DFT results

r2SCAN ΔSCF on r2SCAN+rVV10 geometries gives a C atom (bonded to 3 H and Al; C-Al 1.97 Å) of intact adsorbed AlMe2Cl on pristine anatase TiO2(101) (surface coverage 0.86 nm⁻²) (remark: not checked against measurements) a C 1s core-level shift (CLS) referenced to C coordinated by 3 H and Al in the free AlMe2Cl molecule of -1.59 eV, an initial-state term of the C 1s core-level shift versus C with 3 H and Al neighbours in AlMe2Cl vapour of -0.20 eV and a C 1s core-level shift, final-state (screening) term, referenced to C bound to 3 H and Al in gaseous Al(CH3)2Cl of -1.39 eV.

LAK predicts that the W_Mo defect in an MIM stack of amorphous Al2O3 between Mo(110) electrodes with an excess of 6.2 O/nm² (at interface 1 in the electrode's terminating plane, bound to 6 Mo + 3 O, defect density 8.9×10¹³ per cm²) (remark: one site in one model; another form of the defect shifts it differently; only its sign was checked against measurements) has an electron Schottky barrier shift (positive if the effective work function rises) of -0.02 eV.